Relaxed structures from a DFT study of Be on Si's site at the Si core of the 90° Shockley partial in SiC (F-43m)

They can include metastable forms and reference structures, such as a clean host or a free molecule. Learned potentials proposed many of the starting structures, and made any amorphous part.

The defect in the dipole's cell (BeC288Si287, charge -2), relaxed in r2SCAN:
576
Lattice="15.0888 -15.1411 0.0158 16.9147 15.1411 -0.0209 0 0 12.3218" pbc="T T T"
Si 17.465 -12.287 0.012
C 12.055 -10.414 0.011
Si 13.839 -9.777 0.01
C 8.443 -7.879 0.018
C 13.824 -7.883 0.007
Si 15.609 -7.253 0.005
C 15.645 -5.363 0.004
C 20.928 -5.382 0.004
Si 22.7 -4.79 0.021
Si 6.609 -4.677 0.018
Si 17.431 -4.733 0.002
C 22.753 -2.902 0.022
C 27.846 -2.918 0.007
C 6.535 -2.796 0.017
Si 2.882 -2.192 0.012
Si 14.025 -2.192 0.003
C 2.618 -0.307 0.033
C 14.292 -0.314 0
Si 0.819 0.321 0.005
Si 6.119 0.358 0.025
C 16.275 2.212 -0.004
C 27.268 2.158 0.005
Si 18.073 2.843 -0.007
Si 29.045 2.831 -0.006
Si 12.801 2.882 -0.004
C 18.153 4.735 0
C 23.549 4.684 0.029
C 12.867 4.759 0.004
Si 25.351 5.337 0.005
Si 14.623 5.373 0.002
Si 19.948 5.357 0.004
C 9.34 7.237 -0.004
C 14.637 7.255 0.004
C 19.967 7.255 0.002
Si 11.103 7.844 0.019
Si 16.399 7.887 -0.001
Si 21.758 7.895 0.008
C 11.082 9.712 0.046
C 16.364 9.775 -0.004
C 21.735 9.794 -0.002
Si 12.827 10.352 0.005
Si 18.13 10.412 -0.007
C 18.032 12.3 -0.015
Si 14.472 12.907 -0.017
Si 10.829 0.477 0.123
Si 23.542 2.759 0.065
Si 24.523 -2.326 0.169
C 25.056 -0.5 0.605
Be 8.741 0.517 1.226
C 26.591 -0.494 1.316
C 13.053 -12.935 1.547
C 14.739 -10.406 1.549
C 20.033 -10.369 1.53
Si 16.51 -9.772 1.547
C 11.131 -7.886 1.548
C 16.492 -7.885 1.545
C 21.776 -7.884 1.536
Si 18.264 -7.252 1.543
Si 23.547 -7.301 1.548
Si 12.93 -7.25 1.548
C 12.967 -5.352 1.547
C 18.293 -5.369 1.542
Si 20.067 -4.755 1.544
Si 14.77 -4.725 1.545
Si 9.369 -4.645 1.512
C 20.15 -2.869 1.538
C 14.879 -2.836 1.546
C 9.416 -2.737 1.453
Si 16.691 -2.203 1.537
Si 11.323 -2.142 1.527
C 22.171 -0.382 1.488
C 16.934 -0.317 1.524
Si 13.465 0.322 1.545
Si 18.755 0.311 1.497
Si 30.177 0.312 1.511
C 3.264 2.228 1.533
C 13.64 2.216 1.536
C 18.959 2.2 1.527
C 8.432 2.306 1.48
Si 15.411 2.846 1.537
Si 20.791 2.806 1.532
Si 4.996 2.895 1.514
Si 10.153 2.896 1.514
C 15.494 4.735 1.541
C 20.846 4.711 1.542
C 26.244 4.668 1.54
C 10.22 4.779 1.535
Si 6.705 5.391 1.506
Si 11.979 5.367 1.541
Si 17.27 5.367 1.539
C 17.29 7.259 1.54
Si 13.745 7.867 1.545
Si 19.071 7.893 1.54
C 13.714 9.748 1.548
C 19.042 9.788 1.536
Si 15.463 10.394 1.536
Si 20.825 10.437 1.536
C 15.372 12.281 1.524
Si 17.112 12.931 1.523
C 16.888 14.822 1.519
Si 14.818 -12.296 1.55
Si 11.133 -9.8 1.552
Si 7.547 -7.221 1.561
C 23.543 -5.448 1.557
C 7.553 -5.296 1.552
Si 25.292 -4.843 1.624
C 3.826 -2.811 1.557
Si 21.923 -2.274 1.552
Si 26.966 -2.331 1.554
Si 5.622 -2.137 1.571
C 5.348 -0.255 1.613
C 11.736 -0.309 1.576
Si 3.502 0.342 1.561
Si 26.269 2.73 1.552
Si 22.653 5.333 1.567
C 11.989 7.239 1.554
C 22.668 7.255 1.55
C 25.264 -2.997 1.713
C 24.383 2.108 1.656
Si 23.919 0.232 1.867
C 9.078 -0.287 2.91
Si 8.618 -2.067 3.017
C 29.279 -0.336 3.011
Si 21.338 0.268 3.017
Si 27.403 0.265 2.963
Si 7.595 2.933 2.99
C 7.576 4.804 3.049
C 15.717 -12.926 3.089
Si 17.472 -12.289 3.091
C 12.051 -10.422 3.089
C 17.396 -10.403 3.086
Si 13.836 -9.781 3.087
Si 19.155 -9.765 3.079
C 8.443 -7.883 3.098
C 13.824 -7.887 3.086
C 19.132 -7.889 3.081
Si 15.609 -7.255 3.084
Si 20.898 -7.278 3.078
Si 10.238 -7.224 3.085
C 15.647 -5.366 3.083
C 20.904 -5.417 3.083
C 10.259 -5.304 3.074
Si 22.67 -4.849 3.09
Si 12.08 -4.697 3.087
Si 17.431 -4.735 3.081
Si 6.656 -4.624 3.095
C 22.677 -3.021 3.088
C 27.849 -2.904 3.102
C 12.166 -2.807 3.094
C 17.535 -2.847 3.077
C 6.644 -2.672 3.096
Si 2.872 -2.196 3.088
Si 14.013 -2.185 3.084
Si 19.323 -2.224 3.075
C 2.627 -0.306 3.085
C 14.289 -0.303 3.103
C 19.546 -0.335 3.054
Si 0.83 0.322 3.07
Si 10.802 0.333 3.058
Si 16.092 0.324 3.081
C 11.008 2.228 3.054
C 16.282 2.213 3.074
C 21.657 2.157 3.095
C 27.243 2.164 3.065
C 5.823 2.351 3.071
Si 12.77 2.844 3.069
Si 18.079 2.84 3.071
Si 29.034 2.82 3.061
C 12.844 4.731 3.081
C 18.158 4.736 3.077
C 23.546 4.683 3.129
Si 25.352 5.333 3.087
Si 9.342 5.385 3.065
Si 14.611 5.357 3.079
Si 19.954 5.36 3.082
C 9.339 7.249 3.08
C 14.628 7.243 3.084
C 19.977 7.265 3.08
Si 11.106 7.84 3.099
Si 16.394 7.881 3.08
Si 21.772 7.911 3.085
C 11.091 9.697 3.128
C 16.36 9.77 3.076
C 21.763 9.83 3.077
Si 12.827 10.355 3.093
Si 18.126 10.408 3.074
C 18.026 12.296 3.065
Si 14.466 12.916 3.056
Si 6.037 0.501 3.214
Si 23.531 2.76 3.185
Si 24.357 -2.35 3.266
C 23.845 -0.514 3.73
Si 8.123 0.498 4.242
C 22.304 -0.502 4.402
C 26.734 -0.381 4.548
C 13.039 -12.938 4.623
Si 14.812 -12.301 4.627
C 14.735 -10.41 4.628
C 20.029 -10.364 4.631
Si 11.151 -9.778 4.63
Si 16.507 -9.776 4.626
C 11.141 -7.873 4.624
C 16.489 -7.888 4.625
C 21.776 -7.879 4.622
Si 18.261 -7.256 4.621
Si 23.547 -7.29 4.634
Si 7.545 -7.225 4.638
Si 12.936 -7.245 4.625
C 12.974 -5.353 4.621
C 18.288 -5.376 4.622
C 23.545 -5.431 4.643
C 7.55 -5.301 4.635
Si 20.061 -4.768 4.621
Si 9.367 -4.655 4.626
Si 14.774 -4.725 4.621
C 20.136 -2.893 4.618
C 3.806 -2.831 4.626
C 14.885 -2.838 4.619
C 9.402 -2.743 4.624
Si 21.906 -2.33 4.609
Si 26.96 -2.274 4.631
Si 16.694 -2.203 4.618
Si 5.58 -2.142 4.627
Si 11.289 -2.144 4.644
C 16.938 -0.318 4.616
Si 3.426 0.334 4.646
Si 13.421 0.338 4.638
Si 18.737 0.314 4.599
Si 30.156 0.309 4.57
C 3.254 2.229 4.623
C 13.632 2.222 4.616
C 18.947 2.205 4.614
C 8.434 2.319 4.552
Si 15.413 2.843 4.613
Si 20.771 2.82 4.619
Si 26.339 2.809 4.638
Si 4.986 2.904 4.617
Si 10.189 2.89 4.587
C 15.492 4.734 4.619
C 20.839 4.721 4.626
C 26.279 4.712 4.623
C 10.214 4.764 4.607
Si 22.646 5.344 4.649
Si 6.702 5.396 4.591
Si 11.979 5.362 4.621
Si 17.27 5.364 4.618
C 11.987 7.234 4.636
C 17.289 7.256 4.619
C 22.664 7.26 4.631
Si 13.745 7.863 4.625
Si 19.069 7.888 4.62
C 13.716 9.741 4.627
C 19.036 9.78 4.614
Si 15.462 10.395 4.615
Si 20.817 10.425 4.614
C 15.37 12.286 4.602
Si 17.112 12.932 4.602
C 16.89 14.825 4.583
Si 25.301 -4.83 4.682
C 25.278 -2.976 4.738
C 5.163 -0.284 4.683
C 11.576 -0.264 4.677
C 24.557 2.142 4.741
Si 24.988 0.258 4.953
C 7.82 -0.283 5.978
Si 21.51 0.26 6.047
Si 8.323 -2.131 6.094
C 19.634 -0.337 6.099
C 29.361 -0.339 6.126
Si 16.087 0.322 6.147
Si 27.568 0.263 6.082
C 21.689 2.159 6.136
C 5.873 2.256 6.146
C 11.07 2.346 6.15
Si 7.592 2.927 6.098
C 7.577 4.789 6.128
Si 9.344 5.379 6.144
C 18.03 12.299 6.147
Si 14.472 12.907 6.143
C 15.708 -12.927 6.171
Si 17.462 -12.287 6.172
C 12.055 -10.415 6.172
C 17.394 -10.398 6.168
Si 13.839 -9.777 6.17
Si 19.151 -9.745 6.162
C 8.443 -7.88 6.179
C 13.825 -7.884 6.167
C 19.137 -7.869 6.163
Si 15.609 -7.253 6.166
Si 20.907 -7.257 6.16
Si 10.243 -7.236 6.166
C 15.646 -5.363 6.164
C 20.927 -5.38 6.166
C 10.274 -5.33 6.154
Si 22.7 -4.79 6.181
Si 6.604 -4.688 6.173
Si 12.09 -4.71 6.161
Si 17.432 -4.733 6.162
C 22.753 -2.901 6.183
C 27.846 -2.918 6.168
C 6.524 -2.803 6.17
C 12.196 -2.822 6.157
C 17.539 -2.844 6.158
Si 2.878 -2.193 6.173
Si 14.03 -2.193 6.159
Si 19.335 -2.221 6.15
C 2.613 -0.307 6.193
C 14.294 -0.312 6.157
Si 0.814 0.321 6.165
Si 6.055 0.358 6.179
C 16.276 2.211 6.155
C 27.268 2.158 6.166
Si 18.074 2.842 6.153
Si 23.542 2.758 6.225
Si 29.045 2.831 6.155
Si 12.819 2.894 6.156
C 18.153 4.734 6.16
C 23.549 4.684 6.19
C 12.866 4.764 6.164
Si 25.352 5.336 6.166
Si 14.626 5.375 6.161
Si 19.948 5.356 6.165
C 9.34 7.239 6.156
C 14.636 7.255 6.165
C 19.966 7.254 6.163
Si 11.103 7.846 6.178
Si 16.399 7.887 6.16
Si 21.756 7.892 6.168
C 11.082 9.713 6.207
C 16.363 9.775 6.157
C 21.731 9.791 6.159
Si 12.827 10.352 6.165
Si 18.129 10.41 6.154
Si 24.523 -2.325 6.33
Si 10.911 0.497 6.284
C 25.056 -0.5 6.766
Si 8.814 0.504 7.331
C 26.591 -0.494 7.477
C 9.412 -2.731 7.614
C 22.171 -0.381 7.649
C 8.448 2.32 7.627
C 13.052 -12.935 7.708
Si 14.817 -12.296 7.712
C 14.739 -10.406 7.71
C 20.03 -10.366 7.691
Si 11.133 -9.8 7.714
Si 16.509 -9.772 7.708
C 11.132 -7.887 7.71
C 16.492 -7.884 7.706
C 21.775 -7.882 7.697
Si 12.931 -7.251 7.708
Si 18.263 -7.252 7.704
Si 23.547 -7.299 7.709
Si 7.546 -7.223 7.722
C 12.969 -5.353 7.707
C 18.293 -5.369 7.703
C 23.542 -5.447 7.718
C 7.551 -5.295 7.711
Si 20.067 -4.754 7.705
Si 9.371 -4.653 7.672
Si 14.772 -4.726 7.705
C 20.149 -2.868 7.699
C 3.825 -2.812 7.718
C 14.881 -2.836 7.705
Si 21.923 -2.273 7.713
Si 26.966 -2.33 7.715
Si 16.694 -2.203 7.697
Si 5.615 -2.137 7.734
Si 11.34 -2.148 7.685
C 11.758 -0.3 7.74
C 16.939 -0.317 7.683
Si 3.486 0.342 7.727
Si 13.498 0.327 7.714
Si 18.758 0.311 7.657
Si 30.176 0.312 7.673
C 3.26 2.229 7.694
C 13.647 2.22 7.698
C 18.96 2.2 7.687
Si 26.269 2.73 7.713
Si 15.42 2.848 7.699
Si 20.792 2.806 7.693
Si 4.987 2.901 7.679
Si 10.199 2.939 7.684
C 15.495 4.737 7.701
C 20.846 4.711 7.703
C 26.244 4.668 7.701
C 10.219 4.794 7.697
Si 22.653 5.333 7.728
Si 6.699 5.397 7.668
Si 11.987 5.375 7.704
Si 17.272 5.368 7.7
C 11.989 7.242 7.716
C 17.291 7.26 7.701
C 22.668 7.255 7.711
Si 13.746 7.87 7.707
Si 19.071 7.893 7.702
C 13.714 9.749 7.709
C 19.041 9.788 7.697
Si 15.463 10.394 7.697
Si 20.824 10.436 7.698
C 15.371 12.281 7.685
Si 17.112 12.931 7.686
C 16.887 14.822 7.681
Si 25.292 -4.842 7.785
C 5.329 -0.254 7.775
C 24.383 2.108 7.817
C 25.264 -2.996 7.874
Si 23.919 0.232 8.028
C 9.1 -0.271 9.054
Si 27.403 0.265 9.125
C 17.395 -10.402 9.248
Si 13.836 -9.781 9.249
Si 19.154 -9.764 9.243
C 13.824 -7.887 9.247
C 19.132 -7.888 9.243
Si 15.609 -7.255 9.246
Si 20.897 -7.277 9.241
Si 10.238 -7.224 9.247
C 15.646 -5.366 9.244
C 20.904 -5.416 9.244
C 10.259 -5.301 9.235
Si 12.083 -4.699 9.247
Si 17.431 -4.734 9.243
C 22.676 -3.021 9.249
C 17.535 -2.846 9.239
Si 14.022 -2.187 9.248
Si 19.323 -2.223 9.236
Si 8.612 -2.092 9.193
C 19.546 -0.334 9.216
C 29.279 -0.336 9.173
Si 0.828 0.323 9.233
Si 16.1 0.324 9.243
Si 21.338 0.269 9.178
C 11.015 2.235 9.218
C 16.285 2.213 9.237
C 27.243 2.164 9.226
C 5.82 2.354 9.228
Si 12.784 2.849 9.237
Si 18.082 2.841 9.233
Si 29.034 2.82 9.222
Si 7.581 2.94 9.182
C 12.846 4.734 9.243
C 18.159 4.736 9.238
C 7.578 4.802 9.201
Si 25.352 5.334 9.249
Si 9.342 5.392 9.235
Si 14.615 5.359 9.242
Si 19.955 5.361 9.243
C 14.629 7.244 9.245
C 9.338 7.251 9.241
C 19.978 7.266 9.241
Si 16.395 7.882 9.241
Si 21.773 7.912 9.247
C 16.361 9.771 9.238
C 21.764 9.832 9.238
Si 18.126 10.409 9.236
C 18.027 12.297 9.227
Si 14.466 12.916 9.217
C 15.715 -12.926 9.25
Si 17.47 -12.288 9.255
C 12.051 -10.422 9.251
C 8.443 -7.881 9.259
Si 22.67 -4.849 9.252
Si 6.657 -4.625 9.258
C 27.849 -2.904 9.263
C 12.171 -2.808 9.251
C 6.65 -2.665 9.256
Si 2.874 -2.194 9.254
C 2.624 -0.305 9.251
C 14.302 -0.305 9.266
Si 10.87 0.34 9.251
C 21.657 2.158 9.256
Si 23.531 2.76 9.346
C 23.546 4.684 9.29
Si 11.106 7.842 9.263
C 11.091 9.698 9.289
Si 12.827 10.355 9.255
Si 24.357 -2.35 9.427
Si 6.031 0.501 9.379
C 23.845 -0.514 9.891
Si 8.126 0.503 10.439
C 22.304 -0.502 10.563
C 26.734 -0.381 10.709
Si 30.156 0.309 10.732
C 8.434 2.325 10.706
C 16.889 14.825 10.746
C 13.039 -12.938 10.784
Si 14.812 -12.301 10.79
C 14.735 -10.41 10.79
C 20.03 -10.364 10.791
Si 11.151 -9.777 10.791
Si 16.507 -9.775 10.789
C 11.141 -7.872 10.785
C 16.489 -7.887 10.787
C 21.777 -7.881 10.78
Si 18.261 -7.256 10.783
Si 23.547 -7.291 10.799
Si 7.546 -7.221 10.8
Si 12.936 -7.245 10.786
C 12.973 -5.353 10.783
C 18.287 -5.376 10.783
C 23.545 -5.431 10.804
C 7.552 -5.295 10.797
Si 20.06 -4.768 10.783
Si 25.301 -4.83 10.844
Si 14.773 -4.726 10.784
Si 9.369 -4.645 10.79
C 20.135 -2.893 10.78
C 3.814 -2.826 10.787
C 14.884 -2.839 10.783
C 9.414 -2.729 10.786
Si 21.906 -2.33 10.771
Si 26.96 -2.274 10.793
Si 16.693 -2.203 10.781
Si 5.595 -2.127 10.804
Si 11.299 -2.145 10.807
C 11.6 -0.275 10.839
C 16.938 -0.318 10.78
Si 3.434 0.336 10.81
Si 13.421 0.333 10.808
Si 18.737 0.315 10.762
C 3.255 2.231 10.783
C 13.634 2.217 10.779
C 18.947 2.206 10.777
Si 15.413 2.842 10.777
Si 20.772 2.821 10.781
Si 26.339 2.809 10.799
Si 4.989 2.903 10.787
Si 10.187 2.892 10.765
C 15.492 4.734 10.781
C 20.839 4.722 10.788
C 26.279 4.713 10.784
C 10.215 4.766 10.767
Si 22.647 5.346 10.81
Si 6.704 5.392 10.758
Si 11.98 5.361 10.788
Si 17.271 5.364 10.78
C 11.987 7.234 10.798
C 17.29 7.256 10.78
C 22.665 7.262 10.792
Si 13.746 7.863 10.788
Si 19.07 7.89 10.781
C 13.717 9.741 10.788
C 19.039 9.783 10.775
Si 15.463 10.395 10.777
Si 20.821 10.43 10.777
C 15.37 12.286 10.763
Si 17.113 12.932 10.764
C 25.278 -2.976 10.9
C 5.172 -0.273 10.851
C 24.557 2.142 10.902
Si 24.988 0.259 11.114
C 7.862 -0.281 12.097
Si 21.51 0.26 12.208
Si 27.568 0.264 12.243
C 15.71 -12.927 12.332
C 17.396 -10.398 12.329
Si 19.154 -9.747 12.324
C 19.137 -7.87 12.324
Si 20.909 -7.259 12.322
Si 10.242 -7.232 12.327
C 10.273 -5.328 12.315
Si 12.089 -4.708 12.323
C 12.194 -2.824 12.321
C 17.538 -2.844 12.321
Si 19.334 -2.221 12.312
Si 8.338 -2.073 12.269
C 19.633 -0.337 12.262
C 29.361 -0.339 12.288
Si 16.082 0.322 12.311
C 21.689 2.159 12.298
C 5.876 2.255 12.304
C 11.059 2.336 12.306
Si 7.61 2.903 12.295
C 7.578 4.784 12.285
Si 9.342 5.371 12.313
